According to r2SCAN+rVV10, C3H10Cd2N2Se2 [Cmc2_1, no. 36] has a d_NN(N–H) of 1.02 Å, a d_NN(H–C) of 1.10 Å, a d_NN(N–Cd) of 2.34 Å and a d_NN(H–Se) of 2.53 Å.
According to r2SCAN meta-GGA, ScPdIn2 [Cmcm, no. 63] has a d_NN(Pd–In) of 2.70 Å and a d_NN(Sc–Pd) of 2.86 Å.
At the r2SCAN meta-GGA level, Zr2PdGa [Amm2] shows a d_NN(Pd–Ga) of 2.67 Å and a d_NN(Zr–Ga) of 2.82 Å.
According to r2SCAN meta-GGA, Ni13Ir3 [Amm2, no. 38] has a NN Ni–Ni separation of 2.46 Å and a d_NN(Ni–Ir) of 2.48 Å.